First-principles data

According to r2SCAN, a slab cut parallel to the (110) plane of Au2CaCd (~7 Å thick, outermost Ca replaced by Mg) (remark: doubtful) has a mean density of states in a window of roughly ±0.2 eV centred on E_F of 0.341 states/eV per atom.

At the rev-vdW-DF2 level, Al2GaIn9Se12 (space group P31m) shows a hole eff. mass (directional harmonic avg.) of 0.157 m₀.